Simulation summary

Formula & Space group & System & Functional & Remark & Emission bandwidth at room temperature for electron capture by a center of charge 0 [eV] \\
\hline
scandium aluminum nitride (ScAl$_7$N$_8$) & Cm, no. 8 & aluminum-site cadmium, ordered-alloy cell, site 2a, N coordination number 4, mean interatomic distance to these N atoms 1.91 Å & DD-RSH-CAM & this method missed its lab check on levels & 0.52 \\